First-principles data

According to r2SCAN+rVV10, a single Mo atom adsorbed on the Cu(100) surface at a biaxial tensile strain of 1.5% has a distance to the nearest Cu atom (at the easiest hop's saddle) of 2.49 Å, a height above the clean surface's outermost atom (at the easiest hop's saddle) of 2.00 Å, a Bader charge (at the easiest hop's saddle) of 0.35 e and a magnitude of its Hirshfeld spin moment (at the easiest hop's saddle) of 4.35 μB.